First-principles data

| crystal | system | theory | remark | d(O–Ti) [Å] | interatomic distance of the O-Si bond (substrate to adsorbate) [Å] | H···A hydrogen-bond length (accepted from O) [Å] |
|---|---|---|---|---|---|---|
| hydroxylated anatase TiO2(001), with 4.7 terminal OH per nm² | surface O atom (bonded to Ti, and to Si of the adsorbate; accepting an H bond from O; 0.1 Å above the adsorbate-free surface's top heavy atom) beside the adsorbed product of the step O-H* + SiCl4 → O-SiCl3* + HCl, coverage 0.78 per nm² | r2SCAN+rVV10 | the real surface's full reconstruction is left out; the product may have lower forms | 1.89 | 1.61 | 1.69 |